r2SCAN-D4//ωB97X-D3(BJ) predicts that the dissociative (e,2e) reaction of gas-phase AlFBr2 leading to neutral AlBr2 and the F⁺ ion (remark: not checked against measurements) has a thermochemical threshold energy at 0 K of 23.91 eV.
r2SCAN gives interstitial hydrogen near the interface between amorphous SiO2 and the underlying amorphous InGaZnO4 (1.9 Å into the amorphous InGaZnO4 from interface 2, bonded to 1 O at charge +1, bonded to 1 O at charge -1, Fermi level at the VBM of amorphous InGaZnO4, against H2 molecules) (remark: one site in one model; the H stays a proton, with its electrons on the stack's own atoms; not checked against measurements) a formation energy (charge 0) of 1.15 eV and a formation energy (charge -1) of 2.53 eV.
HSE06 gives a substitutional In atom in diamond-cubic germanium (each chemical potential set to the energy per atom of the pure element) (remark: an unsure finite-size correction; not checked against measurements) a formation energy with Fermi level in mid gap of 0.64 eV, a most stable charge with Fermi level in mid gap of -1 e, a formation energy with Fermi level at valence band top (charge 0) of 0.93 eV and a formation energy with Fermi level at valence band top (charge -1) of 1.01 eV.
ωB97M-V/SMD//B3LYP-D4 predicts that the aqueous cleavage of the Si-O bond of Si(OSiH3)2(CH3)-OSiH3 (a cluster model of a low-k organosilicate) by NH2OH (by its O) (3 additional explicit H₂O, etchant at 1 mol L⁻¹, associative reaction path) (remark: this method missed its lab check) has a Gibbs energy of the reactant complex relative to the separated reactants (25 °C) of 30.6 kJ/mol, a Gibbs energy of the first transition state relative to the separated reactants (Si-O forms, 25 °C) of 53.3 kJ/mol, a Gibbs energy of the intermediate relative to the separated reactants (adduct, 25 °C) of 51.1 kJ/mol, a Gibbs energy of the second transition state relative to the separated reactants (Si-O breaks and H transfer, 25 °C) of 97.9 kJ/mol and a Gibbs energy of the product complex relative to the separated reactants (25 °C) of 49.3 kJ/mol.
rev-vdW-DF2//r2SCAN+rVV10 predicts that the etch step (*Si)2(*SiF)SiF + HF(g) → (*Si)2SiF2 + *SiHF (HF breaking the Si-Si dimer bond; doped with P; P in place of a subsurface Si, two bonds from the site) on F-terminated Si(100)-(2×1) (one F per dimer atom) (simulation cell of 1.18 nm²) (remark: not checked against measurements; a state is metallic, and so sensitive to the k-mesh) has an adsorption energy before reaction (negative if bound) of -0.35 eV.
rev-vdW-DF2//r2SCAN+rVV10 gives AlCl3 on the bare GaSb(110) surface (molecular adsorption, coverage 0.63 nm⁻²) (remark: the same calculation in r2SCAN+rVV10 missed its lab check) an adsorption energy (against half a free Al2Cl6 molecule) of -0.97 eV.
r2SCAN with half a core hole predicts that an O atom (neighbours Ga at 1.85 Å (which has 3 O), Zn at 1.99 Å (4 O), In at 2.17 Å (5 O); 2.41 Å from the defect) at an O vacancy (charge 0; the missing O was bonded to 1 In, 2 Ga and 1 Zn; nearest metals Ga at 1.7 Å, Ga at 1.7 Å, Zn at 1.8 Å, In at 2.7 Å and Ga at 3.2 Å) in amorphous indium gallium zinc oxide with an atomic ratio of In:Ga:Zn = 1:3:6 (1 eV broadening, energies calibrated against the measured ZnO peak) (remark: not checked against measurements; a learned potential made the glass) has a peak cross-section of the O K-edge absorption (1st of 2 peaks) of 1.19 Mb and a peak cross-section of the O K-edge absorption (2nd of 2 peaks) of 0.63 Mb.
CCSD(T)//ωB97X-D3(BJ) predicts that the vapor-phase elimination of atomic O from SbO2F to give SbOF (remark: not checked against measurements) has a bond dissociation energy at 0 K of 2.19 eV.
r2SCAN ΔSCF on HSE06 geometries gives an O atom (bonded to 1 Si at 1.65 Å and 1 Al at 1.93 Å with an angle of 124°; 0.9 Å into the amorphous Al2O3 from the interface at the Si face (0001) of 4H-SiC) in a stack of Al2O3 on (0001) 4H-SiC (remark: atoms' shifts narrowly missed their lab check; one small model of the interface) a core-level O 1s binding-energy shift (relative to the mean line inside the amorphous Al2O3) of -1.47 eV.
ωB97M-V/SMD//B3LYP-D4 gives the reaction of the OH⁻ anion with Si(OH)3–OSiH3 (model compound for SiO2) that cleaves the Si–O linkage in water (1 further explicit water, etchant at 1 mol/L, associative path) (remark: this method missed its lab check; with so few waters the separated reactants lie too high, so the etchant seems too reactive) a gas-phase electronic part of the Gibbs energy barrier at 25 °C of 10.3 kJ/mol, a continuum solvation part of the Gibbs energy barrier at 25 °C of 35.9 kJ/mol, a zero-point part of the Gibbs energy barrier at 25 °C of -2.4 kJ/mol, a thermal enthalpy part of the Gibbs energy barrier at 25 °C of -3.2 kJ/mol and an entropic (-TΔS) part of the Gibbs energy barrier at 25 °C of 7.9 kJ/mol.
r2SCAN+rVV10//rev-vdW-DF2 gives the reaction Mo(PhEt)* + O* → Mo* + cyclo[C(CH2CH3)CHCH(O)CHCHCH]* on Mo(111) (PhEt: ethylbenzene) (remark: the same calculation in rev-vdW-DF2 missed its lab check; the saddle is only one stage's, and another may be higher; DFT didn't follow the whole path; an earlier saddle may be higher) an activation barrier from the separately adsorbed reactants of 2.58 eV.
r2SCAN on HSE06 geometries gives a N antisite on the Ga site in wurtzite gallium nitride (space group No. 186) (charge +1, spin 1/2, about C3v symmetry, nucleus: Ga with 4 N at 1.87 to 1.96 Å, 3.51 Å from the atom with the most spin, mean of 3 alike) (remark: the isotropic part lacks core polarization; in a test radical the isotropic part was over 25% off the all-electron value) an isotropic ⁶⁹Ga hyperfine coupling a of -31.4 MHz and an axial ⁶⁹Ga hyperfine coupling b (A∥ = a + 2b) of -0.90 MHz.
r2SCAN predicts that In on the Te site in α-tellurium dioxide (space group No. 92) (remark: this charge state isn't settled) has a Bader charge of the In atom (defect charge +1) of 2.04 e.
RPBE on rescaled r2SCAN geometries predicts that a free-standing 0.75 nm thick (100) film of cubic Al1 Ir1 (space group No. 221) (5 atomic planes, both outermost planes Al, [010] transport at 300 K) (remark: not checked against measurements) has a ballistic conductance per width (Fermi level shifted by -0.2 eV) of 5.04 G₀/nm, a ballistic conductance per width (Fermi level shifted by -0.1 eV) of 4.82 G₀/nm, a ballistic conductance per width (Fermi level shifted by +0.1 eV) of 5.42 G₀/nm and a ballistic conductance per width (Fermi level shifted by +0.2 eV) of 7.15 G₀/nm.
rev-vdW-DF2//r2SCAN+rVV10 gives the reaction OH(surface) + 1/2 Br2(g) → Br(surface) + 1/2 O2(g) + 1/2 H2(g) on reconstructed hydroxylated hexagonal La2O3(0001) (OH-terminated) with 7.5 OH/nm² replaced by Br (surface area of 1.20 nm² per cell) (remark: not checked against measurements; a rebuilt layer, which a real surface needn't reach) a mean reaction energy (from zero up to this coverage) of 1.23 eV.
r2SCAN+rVV10 gives rutile-type TiO2 with 1 Hf substituted for Ti per 8 formula units ((110) film, +2% biaxial strain, space group C2/m, ideal rutile axes with a ≤ b) (remark: not checked against measurements; for one orientation of the dopants; its symmetry isn't settled) a lattice constant a of 4.643 Å, a lattice constant b of 4.643 Å, a lattice constant c of 3.046 Å, a volume per formula unit of 32.81 Å³ and a largest deviation of a cell angle from 90° of 2.3 degrees.
PBEsol gives interstitial Ag in bixbyite In2O3 (space group Ia-3) (in the lowest form on its migration path) (remark: not checked against measurements) a lowest principal value of the elastic dipole (positive if it expands the crystal) (charge +1, Fermi level at the valence band top) of 13.3 eV, a middle principal value of the elastic dipole (positive if it expands the crystal) (charge +1, Fermi level at the valence band top) of 15.7 eV and a highest principal value of the elastic dipole (positive if it expands the crystal) (charge +1, Fermi level at the valence band top) of 15.7 eV.
rev-vdW-DF2 gives subsurface B_i beneath Al/Sc-terminated Al3Sc(111) (1.1 × 10¹⁴ B atoms/cm², most stable position down to a depth of 2.15 Å) (remark: this method missed its lab check on pure metals; a host atom moved far off its site) an absorption energy (B taken from gaseous BH3 minus 3/2 H2, negative if exothermic) of -0.45 eV and an energy relative to B on the surface of -0.08 eV.
r2SCAN predicts that As migration by the vacancy mechanism in zinc-blende InP (space group F-43m) (path: the lowest for long-range travel, on P's site, paired with a vacancy of P, charge +1) (remark: a rival form or path lies close; this method missed its lab check) has a lowest principal value of the saddle's elastic dipole less the ground state's orientation average (positive if it expands the crystal) of -2.6 eV, a middle principal value of the saddle's elastic dipole less the ground state's orientation average (positive if it expands the crystal) of 1.2 eV and a highest principal value of the saddle's elastic dipole less the ground state's orientation average (positive if it expands the crystal) of 14.0 eV.
ωB97X-D3(BJ) gives gaseous Hf(OH)2⁺ (doublet, cation of: dihydroxohafnium) a Hirshfeld charge on the Hf atom of 1.16 e, a Hirshfeld charge on each hydroxo ligand of -0.08 e, a Hirshfeld spin population on the Hf atom of 0.97 and a Hirshfeld spin population on each hydroxo ligand of 0.01.
r2SCAN+rVV10 gives a shorted capacitor of polar (Pca21) Hf0.5Zr0.5O2 (111) between Ru(0001) electrodes (6 cation planes thick, ordered alloy, at +2% biaxial strain, hcp Ru strained to fit the film, abrupt single-domain model, polarization counted from cubic fluorite) (remark: not checked against measurements) an out-of-plane electric field in the film (negative if it opposes the polarization) of 1.3 MV/cm.
LAK on r2SCAN geometries predicts that a Zn atom (neighbours O at 2.02, 2.03 and 2.06 Å; H at 1.63 Å; nearest metal Zn at 2.97 Å; 1.63 Å from the defect) at interstitial H (charge -1; as H on metal; nearest metals Zn at 1.6 Å, Ga at 1.8 Å, In at 3.0 Å, Zn at 3.5 Å and In at 3.5 Å) in amorphous indium gallium zinc oxide with an atomic ratio of In:Ga:Zn = 2:1:2 (remark: such values missed their lab check; a learned potential made the glass; usually not the lowest form at this charge; includes a lasting rearrangement of the glass) has a quadrupole coupling C_Q of ⁶⁷Zn of 15.3 MHz and a field-gradient asymmetry η of 0.61.
harmonic transition-state theory on RPBE//rev-vdW-DF2 predicts that the β-Mo2N(001) surface reaction MoO2(NH)Br2(ad) + H(ad) → MoO2(NH)Br(ad) + HBr(ad) (Mo/N termination) (remark: the program warned about an electronic state; close to its periodic image, so may depend on the cell's size; only an estimate, as no saddle converged) has a log10 of the backward rate constant in s⁻¹ (300 °C, per site at unit coverages) of 5.1.
CCSD(T)//ωB97X-D3(BJ) gives the gas-phase dissociative ionization e⁻ + pyridine → C5H4N⁺ (SMILES [c]1ccncc1) + H + 2 e⁻ a thermochemical threshold energy at 0 K of 13.23 eV.
transition-state theory on r2SCAN-D4//PBE0-D3(BJ) gives the gas-phase reaction InH2Et → InH + C2H6 (remark: not checked against measurements) a log10 of the high-pressure rate constant in s⁻¹ (200 °C) of -9.8, a log10 of the high-pressure rate constant in s⁻¹ (300 °C) of -5.7 and a log10 of the high-pressure rate constant in s⁻¹ (400 °C) of -2.9.
rev-vdW-DF2 predicts that a 4-atom cobalt cluster supported on bare β-Si3N4(0001) (most stable configuration found, no reaction with the surface) (remark: the same calculation in r2SCAN+rVV10 missed its lab check; the surface is metastable, as it has a lower form) has a binding energy per atom against isolated adatoms (positive if bound) of 0.08 eV, an energy to detach one atom as an isolated adatom of -0.08 eV, an energy per atom relative to the bulk metal of 0.56 eV, a binding energy per atom against free atoms (positive if bound) of 4.61 eV and an energy to split into adsorbed clusters of 2 and 2 atoms of 0.26 eV.
rev-vdW-DF2 predicts that the reaction AlH2(acac)* → AlH(acac)* + H* on Al/Ni-terminated NiAl(110) (acac: acetylacetonate) has a Al-H distance in the transition state (breaking bond) of 2.29 Å, a magnitude of the transition state's imaginary frequency (rigid slab) of 255 cm-1, a net Bader charge on the adsorbate in the transition state of 0.35 e and a zero-point correction to the forward barrier of -0.05 eV.
HSE06 predicts that interstitial Si in HfO2 (space group Pca21) (in the lowest form on its migration path) (remark: a rival form or path lies close; not checked against measurements) has a lowest principal value of the elastic dipole (positive if it expands the crystal) (charge 0) of 5.3 eV, a middle principal value of the elastic dipole (positive if it expands the crystal) (charge 0) of 20.4 eV and a highest principal value of the elastic dipole (positive if it expands the crystal) (charge 0) of 28.4 eV.
r2SCAN-D4//ωB97X-D3(BJ) gives the gas-phase dissociation Pd(allyl)(NH2) → Pd(allyl) + NH2 (remark: not checked against measurements) a bond dissociation energy at 0 K of 3.04 eV.
HSE06 gives Cr on Ga's site in InGaZnO4 (space group P2/m) (Ga and Zn ordered in rows, charge 0, spin 3/2, about Cs symmetry, nucleus: Ga with 5 O at 1.86 to 2.20 Å, 3.36 Å from the atom with the most spin, mean of 2 alike) (remark: the isotropic part lacks core polarization) a principal ⁶⁹Ga hyperfine value (smallest in size) of 23.3 MHz, a principal ⁶⁹Ga hyperfine value (middle in size) of 23.8 MHz and a principal ⁶⁹Ga hyperfine value (largest in size) of 26.4 MHz.
r2SCAN+rVV10 predicts that Ge-alloyed polar Pca2₁ ZrO2 with Ge on 9.38% of cation sites (fully relaxed, single Zr29Ge3O64 SQS) (remark: not checked against measurements; the polar phase is strongly distorted) has a lattice constant a of 5.306 Å, a lattice constant b of 5.025 Å and a lattice constant c of 5.066 Å.
HSE06 ΔSCF on r2SCAN geometries gives a pair made of H in an interstitial position and H in an interstitial position in rutile titanium dioxide (space group No. 136) (charge +2, atom: Ti with 6 O at 1.83 to 2.15 Å, 2.4 Å from the defect) (remark: such values missed their lab check, which had only other elements) a core-level Ti 2p binding-energy shift (relative to the perfect crystal) of -0.13 eV.